First-principles data

Boltzmann equation in r²SCAN, with Cd's mass set to 65.4 gives Ti$_2$Cd$_3$O$_7$ (Cmc2$_1$) (temperature: 300, mass of: Cd, mass: 65.4) a share of the lattice thermal conductivity that is tunnelling between modes at 300 K by the Boltzmann equation in r2SCAN, with one element's mass changed of 30.96 %, a share of the heat-carrying phonons' scattering that is by four-phonon collisions at 300 K by the Boltzmann equation in r2SCAN, with one element's mass changed of 11.1 %, a free path beyond which half of the heat is carried at 300 K by the Boltzmann equation in r2SCAN, with one element's mass changed of 25.3 nm, a lattice thermal conductivity along a at 300 K by the Boltzmann equation in r2SCAN, with one element's mass changed of 2.80 W/(m K), a lattice thermal conductivity along b at 300 K by the Boltzmann equation in r2SCAN, with one element's mass changed of 2.81 W/(m K) and a lattice thermal conductivity along c at 300 K by the Boltzmann equation in r2SCAN, with one element's mass changed of 2.76 W/(m K).
Boltzmann equation in r²SCAN+rVV10, with Al's mass set to 69.7 predicts that Al$_2$GeTe (I$\bar{4}$2d) (temperature: 300, mass of: Al, mass: 69.7) has a share of the lattice thermal conductivity that is tunnelling between modes at 300 K by the Boltzmann equation in r2SCAN, with one element's mass changed of 1.05 %, a share of the heat-carrying phonons' scattering that is by four-phonon collisions at 300 K by the Boltzmann equation in r2SCAN, with one element's mass changed of 10.2 %, a free path beyond which half of the heat is carried at 300 K by the Boltzmann equation in r2SCAN, with one element's mass changed of 124.0 nm, a lattice thermal conductivity along a at 300 K by the Boltzmann equation in r2SCAN, with one element's mass changed of 14.04 W/(m K), a lattice thermal conductivity along b at 300 K by the Boltzmann equation in r2SCAN, with one element's mass changed of 14.04 W/(m K) and a lattice thermal conductivity along c at 300 K by the Boltzmann equation in r2SCAN, with one element's mass changed of 13.43 W/(m K).
Boltzmann equation in r²SCAN, with Ca's mass set to 4 predicts that Al$_3$CaLiN$_4$ (I4$_1$/a) (temperature: 300, mass of: Ca, mass: 4.0) has a share of the lattice thermal conductivity that is tunnelling between modes at 300 K by the Boltzmann equation in r2SCAN, with one element's mass changed of 17.73 %, a share of the heat-carrying phonons' scattering that is by four-phonon collisions at 300 K by the Boltzmann equation in r2SCAN, with one element's mass changed of 14.2 %, a free path beyond which half of the heat is carried at 300 K by the Boltzmann equation in r2SCAN, with one element's mass changed of 64.5 nm, a lattice thermal conductivity along a at 300 K by the Boltzmann equation in r2SCAN, with one element's mass changed of 7.14 W/(m K), a lattice thermal conductivity along b at 300 K by the Boltzmann equation in r2SCAN, with one element's mass changed of 7.14 W/(m K) and a lattice thermal conductivity along c at 300 K by the Boltzmann equation in r2SCAN, with one element's mass changed of 9.16 W/(m K).
Boltzmann equation in r²SCAN+rVV10, with Hg's mass set to 112.4 predicts that ZnHgSeS (R3m) (temperature: 300, mass of: Hg, mass: 112.4) has a share of the lattice thermal conductivity that is tunnelling between modes at 300 K by the Boltzmann equation in r2SCAN, with one element's mass changed of 5.00 %, a share of the heat-carrying phonons' scattering that is by four-phonon collisions at 300 K by the Boltzmann equation in r2SCAN, with one element's mass changed of 37.0 %, a free path beyond which half of the heat is carried at 300 K by the Boltzmann equation in r2SCAN, with one element's mass changed of 9.3 nm, a lattice thermal conductivity along a at 300 K by the Boltzmann equation in r2SCAN, with one element's mass changed of 2.02 W/(m K), a lattice thermal conductivity along b at 300 K by the Boltzmann equation in r2SCAN, with one element's mass changed of 2.02 W/(m K) and a lattice thermal conductivity along c at 300 K by the Boltzmann equation in r2SCAN, with one element's mass changed of 1.31 W/(m K).
Boltzmann equation in r²SCAN, with Li's mass set to 1 predicts that hexagonal Li2O2 (P63/mmc) (temperature: 300, mass of: Li, mass: 1.0) has a share of the lattice thermal conductivity that is tunnelling between modes at 300 K by the Boltzmann equation in r2SCAN, with one element's mass changed of 1.06 %, a share of the heat-carrying phonons' scattering that is by four-phonon collisions at 300 K by the Boltzmann equation in r2SCAN, with one element's mass changed of 21.0 %, a free path beyond which half of the heat is carried at 300 K by the Boltzmann equation in r2SCAN, with one element's mass changed of 22.1 nm, a lattice thermal conductivity along a at 300 K by the Boltzmann equation in r2SCAN, with one element's mass changed of 30.73 W/(m K), a lattice thermal conductivity along b at 300 K by the Boltzmann equation in r2SCAN, with one element's mass changed of 30.73 W/(m K) and a lattice thermal conductivity along c at 300 K by the Boltzmann equation in r2SCAN, with one element's mass changed of 20.78 W/(m K).
Boltzmann equation in r²SCAN, with S's mass set to 27 predicts that Cu2ZnSnS4 (I-4) (temperature: 300, grain: 20, mass of: S, mass: 27.0) has a share of the lattice thermal conductivity that is tunnelling between modes at 300 K by the Boltzmann equation in r2SCAN, with one element's mass changed of 1.31 %, a share of the heat-carrying phonons' scattering that is by four-phonon collisions at 300 K by the Boltzmann equation in r2SCAN, with one element's mass changed of 17.9 %, a free path beyond which half of the heat is carried at 300 K by the Boltzmann equation in r2SCAN, with one element's mass changed of 196.1 nm, a lattice thermal conductivity along a at 300 K by the Boltzmann equation in r2SCAN, with one element's mass changed of 9.45 W/(m K), a lattice thermal conductivity along b at 300 K by the Boltzmann equation in r2SCAN, with one element's mass changed of 9.45 W/(m K) and a lattice thermal conductivity along c at 300 K by the Boltzmann equation in r2SCAN, with one element's mass changed of 9.56 W/(m K).
Boltzmann equation in r²SCAN, with Cu's mass set to 32 predicts that sulvanite-type Cu3TaS4 (P-43m) (temperature: 300, mass of: Cu, mass: 32.0) has a share of the lattice thermal conductivity that is tunnelling between modes at 300 K by the Boltzmann equation in r2SCAN, with one element's mass changed of 2.22 %, a share of the heat-carrying phonons' scattering that is by four-phonon collisions at 300 K by the Boltzmann equation in r2SCAN, with one element's mass changed of 10.3 %, a free path beyond which half of the heat is carried at 300 K by the Boltzmann equation in r2SCAN, with one element's mass changed of 41.9 nm, a lattice thermal conductivity along a at 300 K by the Boltzmann equation in r2SCAN, with one element's mass changed of 6.10 W/(m K), a lattice thermal conductivity along b at 300 K by the Boltzmann equation in r2SCAN, with one element's mass changed of 6.10 W/(m K) and a lattice thermal conductivity along c at 300 K by the Boltzmann equation in r2SCAN, with one element's mass changed of 6.10 W/(m K).
Boltzmann equation in r²SCAN, with Hg's mass set to 112.4 gives CdHgMg$_2$Se$_4$ (I$\bar{4}$2m) (temperature: 300, mass of: Hg, mass: 112.4) a share of the lattice thermal conductivity that is tunnelling between modes at 300 K by the Boltzmann equation in r2SCAN, with one element's mass changed of 3.73 %, a share of the heat-carrying phonons' scattering that is by four-phonon collisions at 300 K by the Boltzmann equation in r2SCAN, with one element's mass changed of 27.8 %, a free path beyond which half of the heat is carried at 300 K by the Boltzmann equation in r2SCAN, with one element's mass changed of 37.5 nm, a lattice thermal conductivity along a at 300 K by the Boltzmann equation in r2SCAN, with one element's mass changed of 3.24 W/(m K), a lattice thermal conductivity along b at 300 K by the Boltzmann equation in r2SCAN, with one element's mass changed of 3.24 W/(m K) and a lattice thermal conductivity along c at 300 K by the Boltzmann equation in r2SCAN, with one element's mass changed of 2.16 W/(m K).
Boltzmann equation in r²SCAN+rVV10, with P's mass set to 121.8 predicts that Sn$_2$Zn$_2$Sb$_3$P (C2) (temperature: 300, mass of: P, mass: 121.8) has a share of the lattice thermal conductivity that is tunnelling between modes at 300 K by the Boltzmann equation in r2SCAN, with one element's mass changed of 0.83 %, a share of the heat-carrying phonons' scattering that is by four-phonon collisions at 300 K by the Boltzmann equation in r2SCAN, with one element's mass changed of 11.7 %, a free path beyond which half of the heat is carried at 300 K by the Boltzmann equation in r2SCAN, with one element's mass changed of 160.8 nm, a lattice thermal conductivity along a at 300 K by the Boltzmann equation in r2SCAN, with one element's mass changed of 11.04 W/(m K), a lattice thermal conductivity along b at 300 K by the Boltzmann equation in r2SCAN, with one element's mass changed of 11.40 W/(m K) and a lattice thermal conductivity along c at 300 K by the Boltzmann equation in r2SCAN, with one element's mass changed of 10.81 W/(m K).
Boltzmann equation in r²SCAN, with Al's mass set to 65.4 gives AlZn$_2$O$_2$N (Cmc2$_1$) (temperature: 300, grain: 20, mass of: Al, mass: 65.4) a share of the lattice thermal conductivity that is tunnelling between modes at 300 K by the Boltzmann equation in r2SCAN, with one element's mass changed of 1.00 %, a share of the heat-carrying phonons' scattering that is by four-phonon collisions at 300 K by the Boltzmann equation in r2SCAN, with one element's mass changed of 7.0 %, a free path beyond which half of the heat is carried at 300 K by the Boltzmann equation in r2SCAN, with one element's mass changed of 211.1 nm, a lattice thermal conductivity along a at 300 K by the Boltzmann equation in r2SCAN, with one element's mass changed of 27.63 W/(m K), a lattice thermal conductivity along b at 300 K by the Boltzmann equation in r2SCAN, with one element's mass changed of 31.52 W/(m K) and a lattice thermal conductivity along c at 300 K by the Boltzmann equation in r2SCAN, with one element's mass changed of 33.25 W/(m K).
Boltzmann equation in r²SCAN, with In's mass set to 69.7 gives cubic spinel zinc indate (temperature: 300, mass of: In, mass: 69.7) a share of the lattice thermal conductivity that is tunnelling between modes at 300 K by the Boltzmann equation in r2SCAN, with one element's mass changed of 3.10 %, a share of the heat-carrying phonons' scattering that is by four-phonon collisions at 300 K by the Boltzmann equation in r2SCAN, with one element's mass changed of 5.2 %, a free path beyond which half of the heat is carried at 300 K by the Boltzmann equation in r2SCAN, with one element's mass changed of 110.4 nm, a lattice thermal conductivity along a at 300 K by the Boltzmann equation in r2SCAN, with one element's mass changed of 18.26 W/(m K), a lattice thermal conductivity along b at 300 K by the Boltzmann equation in r2SCAN, with one element's mass changed of 18.26 W/(m K) and a lattice thermal conductivity along c at 300 K by the Boltzmann equation in r2SCAN, with one element's mass changed of 18.26 W/(m K).
Boltzmann equation in r²SCAN+rVV10, with Cd's mass set to 200.6 gives ordered Cd$_{0.75}$Zn$_{0.25}$Te (I$\bar{4}$2m) (temperature: 300, mass of: Cd, mass: 200.6) a share of the lattice thermal conductivity that is tunnelling between modes at 300 K by the Boltzmann equation in r2SCAN, with one element's mass changed of 2.10 %, a share of the heat-carrying phonons' scattering that is by four-phonon collisions at 300 K by the Boltzmann equation in r2SCAN, with one element's mass changed of 27.1 %, a free path beyond which half of the heat is carried at 300 K by the Boltzmann equation in r2SCAN, with one element's mass changed of 210.0 nm, a lattice thermal conductivity along a at 300 K by the Boltzmann equation in r2SCAN, with one element's mass changed of 3.47 W/(m K), a lattice thermal conductivity along b at 300 K by the Boltzmann equation in r2SCAN, with one element's mass changed of 3.47 W/(m K) and a lattice thermal conductivity along c at 300 K by the Boltzmann equation in r2SCAN, with one element's mass changed of 3.11 W/(m K).
Boltzmann equation in r²SCAN, with V's mass set to 180.9 predicts that sulvanite-type copper vanadium telluride (temperature: 300, mass of: V, mass: 180.9) has a share of the lattice thermal conductivity that is tunnelling between modes at 300 K by the Boltzmann equation in r2SCAN, with one element's mass changed of 0.82 %, a share of the heat-carrying phonons' scattering that is by four-phonon collisions at 300 K by the Boltzmann equation in r2SCAN, with one element's mass changed of 9.3 %, a free path beyond which half of the heat is carried at 300 K by the Boltzmann equation in r2SCAN, with one element's mass changed of 98.8 nm, a lattice thermal conductivity along a at 300 K by the Boltzmann equation in r2SCAN, with one element's mass changed of 5.70 W/(m K), a lattice thermal conductivity along b at 300 K by the Boltzmann equation in r2SCAN, with one element's mass changed of 5.70 W/(m K) and a lattice thermal conductivity along c at 300 K by the Boltzmann equation in r2SCAN, with one element's mass changed of 5.70 W/(m K).
Boltzmann equation in r²SCAN, with Na's mass set to 108 predicts that Na2PtO2 (Immm) (temperature: 300, mass of: Na, mass: 108.0) has a share of the lattice thermal conductivity that is tunnelling between modes at 300 K by the Boltzmann equation in r2SCAN, with one element's mass changed of 1.39 %, a share of the heat-carrying phonons' scattering that is by four-phonon collisions at 300 K by the Boltzmann equation in r2SCAN, with one element's mass changed of 18.1 %, a free path beyond which half of the heat is carried at 300 K by the Boltzmann equation in r2SCAN, with one element's mass changed of 21.7 nm, a lattice thermal conductivity along a at 300 K by the Boltzmann equation in r2SCAN, with one element's mass changed of 21.27 W/(m K), a lattice thermal conductivity along b at 300 K by the Boltzmann equation in r2SCAN, with one element's mass changed of 6.02 W/(m K) and a lattice thermal conductivity along c at 300 K by the Boltzmann equation in r2SCAN, with one element's mass changed of 4.75 W/(m K).
Boltzmann equation in r²SCAN, with Sr's mass set to 137.3 gives SrAlBO$_3$F$_2$ (P$\bar{6}$2c) (temperature: 300, mass of: Sr, mass: 137.3) a share of the lattice thermal conductivity that is tunnelling between modes at 300 K by the Boltzmann equation in r2SCAN, with one element's mass changed of 17.42 %, a share of the heat-carrying phonons' scattering that is by four-phonon collisions at 300 K by the Boltzmann equation in r2SCAN, with one element's mass changed of 16.5 %, a free path beyond which half of the heat is carried at 300 K by the Boltzmann equation in r2SCAN, with one element's mass changed of 2.6 nm, a lattice thermal conductivity along a at 300 K by the Boltzmann equation in r2SCAN, with one element's mass changed of 1.90 W/(m K), a lattice thermal conductivity along b at 300 K by the Boltzmann equation in r2SCAN, with one element's mass changed of 1.90 W/(m K) and a lattice thermal conductivity along c at 300 K by the Boltzmann equation in r2SCAN, with one element's mass changed of 1.43 W/(m K).
Boltzmann equation in r²SCAN+rVV10, with Cd's mass set to 159.3 predicts that AlCdSbS (R3m) (temperature: 300, mass of: Cd, mass: 159.3) has a share of the lattice thermal conductivity that is tunnelling between modes at 300 K by the Boltzmann equation in r2SCAN, with one element's mass changed of 0.57 %, a share of the heat-carrying phonons' scattering that is by four-phonon collisions at 300 K by the Boltzmann equation in r2SCAN, with one element's mass changed of 20.2 %, a free path beyond which half of the heat is carried at 300 K by the Boltzmann equation in r2SCAN, with one element's mass changed of 77.3 nm, a lattice thermal conductivity along a at 300 K by the Boltzmann equation in r2SCAN, with one element's mass changed of 9.81 W/(m K), a lattice thermal conductivity along b at 300 K by the Boltzmann equation in r2SCAN, with one element's mass changed of 9.81 W/(m K) and a lattice thermal conductivity along c at 300 K by the Boltzmann equation in r2SCAN, with one element's mass changed of 7.60 W/(m K).
Boltzmann equation in r²SCAN+rVV10, with Ba's mass set to 87.6 predicts that Ba$_2$SbBr (R$\bar{3}$m) (temperature: 300, mass of: Ba, mass: 87.6) has a share of the lattice thermal conductivity that is tunnelling between modes at 300 K by the Boltzmann equation in r2SCAN, with one element's mass changed of 5.13 %, a share of the heat-carrying phonons' scattering that is by four-phonon collisions at 300 K by the Boltzmann equation in r2SCAN, with one element's mass changed of 16.4 %, a free path beyond which half of the heat is carried at 300 K by the Boltzmann equation in r2SCAN, with one element's mass changed of 14.9 nm, a lattice thermal conductivity along a at 300 K by the Boltzmann equation in r2SCAN, with one element's mass changed of 1.71 W/(m K), a lattice thermal conductivity along b at 300 K by the Boltzmann equation in r2SCAN, with one element's mass changed of 1.71 W/(m K) and a lattice thermal conductivity along c at 300 K by the Boltzmann equation in r2SCAN, with one element's mass changed of 1.07 W/(m K).
Boltzmann equation in r²SCAN, with Be's mass set to 65.4 predicts that Zn3BeS4 (I-42m) (temperature: 300, mass of: Be, mass: 65.4) has a share of the lattice thermal conductivity that is tunnelling between modes at 300 K by the Boltzmann equation in r2SCAN, with one element's mass changed of 0.66 %, a share of the heat-carrying phonons' scattering that is by four-phonon collisions at 300 K by the Boltzmann equation in r2SCAN, with one element's mass changed of 11.8 %, a free path beyond which half of the heat is carried at 300 K by the Boltzmann equation in r2SCAN, with one element's mass changed of 280.1 nm, a lattice thermal conductivity along a at 300 K by the Boltzmann equation in r2SCAN, with one element's mass changed of 27.01 W/(m K), a lattice thermal conductivity along b at 300 K by the Boltzmann equation in r2SCAN, with one element's mass changed of 27.01 W/(m K) and a lattice thermal conductivity along c at 300 K by the Boltzmann equation in r2SCAN, with one element's mass changed of 28.02 W/(m K).
Boltzmann equation in r²SCAN, with Ge's mass set to 195.1 gives Cd$_6$GeO$_8$ (Fm$\bar{3}$m) (temperature: 300, mass of: Ge, mass: 195.1) a share of the lattice thermal conductivity that is tunnelling between modes at 300 K by the Boltzmann equation in r2SCAN, with one element's mass changed of 9.11 %, a share of the heat-carrying phonons' scattering that is by four-phonon collisions at 300 K by the Boltzmann equation in r2SCAN, with one element's mass changed of 7.5 %, a free path beyond which half of the heat is carried at 300 K by the Boltzmann equation in r2SCAN, with one element's mass changed of 48.1 nm, a lattice thermal conductivity along a at 300 K by the Boltzmann equation in r2SCAN, with one element's mass changed of 4.64 W/(m K), a lattice thermal conductivity along b at 300 K by the Boltzmann equation in r2SCAN, with one element's mass changed of 4.64 W/(m K) and a lattice thermal conductivity along c at 300 K by the Boltzmann equation in r2SCAN, with one element's mass changed of 4.64 W/(m K).
Boltzmann equation in r²SCAN, with Na's mass set to 2 gives Ti$_2$Al$_5$NaO$_{12}$ (Pbam) (temperature: 300, mass of: Na, mass: 2.0) a share of the lattice thermal conductivity that is tunnelling between modes at 300 K by the Boltzmann equation in r2SCAN, with one element's mass changed of 7.30 %, a share of the heat-carrying phonons' scattering that is by four-phonon collisions at 300 K by the Boltzmann equation in r2SCAN, with one element's mass changed of 4.7 %, a free path beyond which half of the heat is carried at 300 K by the Boltzmann equation in r2SCAN, with one element's mass changed of 21.5 nm, a lattice thermal conductivity along a at 300 K by the Boltzmann equation in r2SCAN, with one element's mass changed of 7.22 W/(m K), a lattice thermal conductivity along b at 300 K by the Boltzmann equation in r2SCAN, with one element's mass changed of 5.45 W/(m K) and a lattice thermal conductivity along c at 300 K by the Boltzmann equation in r2SCAN, with one element's mass changed of 23.54 W/(m K).
Boltzmann equation in r²SCAN+rVV10, with Li's mass set to 107.9 gives chalcopyrite lithium gallium telluride (temperature: 300, grain: 20, mass of: Li, mass: 107.9) a share of the lattice thermal conductivity that is tunnelling between modes at 300 K by the Boltzmann equation in r2SCAN, with one element's mass changed of 2.88 %, a share of the heat-carrying phonons' scattering that is by four-phonon collisions at 300 K by the Boltzmann equation in r2SCAN, with one element's mass changed of 14.6 %, a free path beyond which half of the heat is carried at 300 K by the Boltzmann equation in r2SCAN, with one element's mass changed of 76.7 nm, a lattice thermal conductivity along a at 300 K by the Boltzmann equation in r2SCAN, with one element's mass changed of 2.50 W/(m K), a lattice thermal conductivity along b at 300 K by the Boltzmann equation in r2SCAN, with one element's mass changed of 2.50 W/(m K) and a lattice thermal conductivity along c at 300 K by the Boltzmann equation in r2SCAN, with one element's mass changed of 3.01 W/(m K).
Boltzmann equation in r²SCAN, with Mg's mass set to 65.4 gives zinc-blende magnesium sulfide (temperature: 300, grain: 20, mass of: Mg, mass: 65.4) a share of the lattice thermal conductivity that is tunnelling between modes at 300 K by the Boltzmann equation in r2SCAN, with one element's mass changed of 0.54 %, a share of the heat-carrying phonons' scattering that is by four-phonon collisions at 300 K by the Boltzmann equation in r2SCAN, with one element's mass changed of 13.4 %, a free path beyond which half of the heat is carried at 300 K by the Boltzmann equation in r2SCAN, with one element's mass changed of 174.1 nm, a lattice thermal conductivity along a at 300 K by the Boltzmann equation in r2SCAN, with one element's mass changed of 30.69 W/(m K), a lattice thermal conductivity along b at 300 K by the Boltzmann equation in r2SCAN, with one element's mass changed of 30.69 W/(m K) and a lattice thermal conductivity along c at 300 K by the Boltzmann equation in r2SCAN, with one element's mass changed of 30.69 W/(m K).
Boltzmann equation in r²SCAN, with Be's mass set to 65.4 predicts that BeZnO$_2$ (I$\bar{4}$2d) (temperature: 300, mass of: Be, mass: 65.4) has a share of the lattice thermal conductivity that is tunnelling between modes at 300 K by the Boltzmann equation in r2SCAN, with one element's mass changed of 1.36 %, a share of the heat-carrying phonons' scattering that is by four-phonon collisions at 300 K by the Boltzmann equation in r2SCAN, with one element's mass changed of 4.6 %, a free path beyond which half of the heat is carried at 300 K by the Boltzmann equation in r2SCAN, with one element's mass changed of 139.0 nm, a lattice thermal conductivity along a at 300 K by the Boltzmann equation in r2SCAN, with one element's mass changed of 31.62 W/(m K), a lattice thermal conductivity along b at 300 K by the Boltzmann equation in r2SCAN, with one element's mass changed of 31.62 W/(m K) and a lattice thermal conductivity along c at 300 K by the Boltzmann equation in r2SCAN, with one element's mass changed of 25.98 W/(m K).
Boltzmann equation in r²SCAN, with Sc's mass set to 138.9 gives CaSc4Si3O13 (P63) (temperature: 300, mass of: Sc, mass: 138.9) a share of the lattice thermal conductivity that is tunnelling between modes at 300 K by the Boltzmann equation in r2SCAN, with one element's mass changed of 18.48 %, a share of the heat-carrying phonons' scattering that is by four-phonon collisions at 300 K by the Boltzmann equation in r2SCAN, with one element's mass changed of 6.0 %, a free path beyond which half of the heat is carried at 300 K by the Boltzmann equation in r2SCAN, with one element's mass changed of 49.3 nm, a lattice thermal conductivity along a at 300 K by the Boltzmann equation in r2SCAN, with one element's mass changed of 2.49 W/(m K), a lattice thermal conductivity along b at 300 K by the Boltzmann equation in r2SCAN, with one element's mass changed of 2.49 W/(m K) and a lattice thermal conductivity along c at 300 K by the Boltzmann equation in r2SCAN, with one element's mass changed of 3.86 W/(m K).